formula	symmetry	system	method	remark	density of states within about 0.2 eV of the Fermi level [states/eV per atom]
TiCuAg3Al	Amm2, orthorhombic	-	WC	-	0.369
Sr2Zn3Ga4Si	P-4m2	+1.6% biaxial strain in the (001) plane	PBEsol+D3	doubtful	0.274